First-principles data

## orthorhombic Pb2 S2 Se1 Sn2 Te1 in Amm2, orthorhombic
r²SCAN+rVV10+SOC results
remark: doubtful: the cell and its end members may not have kept one structure
E_mix (ref. Pb2Sn2S3Te and Pb2Sn2Se3Te, both Amm2): 4.391 meV per atom